Task: estimate the PBEsol result for ordered Ga0.8Al0.2As in I-4 (+0.5% biaxial strain in the (001) plane).
Answer: lowest Γ-point phonon frequency excluding acoustic modes (imaginary reported as negative) 85.66 cm-1